Computed values

formula; space group; system; functional; result
orthorhombic CoIr2Y2; #71; -; PET-OMat-S (machine-learned potential); bulk modulus K 125 GPa
tetragonal GaPd5Zr; #123; -; HSE06 hybrid DFT; "density of electronic states g(E) within roughly 0.2 eV on either side of the Fermi level 0.144 states/eV per atom; polycrystalline shear modulus in the Voigt-Reuss-Hill approximation 64.54 GPa; Hill-averaged Young's modulus 171.0 GPa; C11 226.5 GPa; C12 126.3 GPa; C13 136.0 GPa"
tetragonal AsPdRh; #129; +0.8% uniaxial strain along [100]; r2SCAN meta-GGA; "density of electronic states g(E) within roughly 0.2 eV on either side of the Fermi level 0.145 states/eV per atom; E(ε) − E(0) 0.413 meV/atom; uniaxial tensile stress (negative in compression) 1.045 GPa"
Ba3Nb2TiO9; P-3m1; -; MACE-MPA-0 (machine-learned potential); atomic volume 14.0 A^3/atom
trigonal Co2NiSi5Ti; #156; +1.6% uniaxial strain along [11-20]; HSE06 hybrid DFT; density of electronic states g(E) within roughly 0.2 eV on either side of the Fermi level 0.263 states/eV per atom
K2HgSe2; C2/m; -; r2SCAN+D4; atomic volume 36.5 A^3/atom
tetragonal H6KMnNa; #131; -; HSE06+SOC; "largest local spin magnetic moment μ_spin 3.237 Bohr magnetons; max. abs. orbital moment on a single atom 0.004 Bohr magnetons"
cubic CSe2; #205; -; WC; calculated band-gap energy 2.47 eV
ZrSiTe; -; sheet; GGA-PBEsol; calculated band-gap energy 0.00 eV
orthorhombic Au7Cu2In2; #71; +3% biaxial strain in the (001) plane, other dimensions held; GGA-PBEsol; "density of electronic states g(E) within roughly 0.4 eV on either side of the Fermi level 0.328 states/eV per atom; E(ε) − E(0) 24.67 meV/atom; average in-plane stress (tensile positive) 7.141 GPa"
Sn3O4; Pbam; -; DFT-LDA; calculated min. direct gap 1.198 eV
tetragonal CuGa3Y2Zn4; #115; +1% biaxial strain in the (100) plane; r2SCAN meta-GGA; "density of electronic states g(E) within roughly 0.2 eV on either side of the Fermi level 0.321 states/eV per atom; E(ε) − E(0) 2.030 meV/atom; average in-plane stress (tensile positive) 1.768 GPa"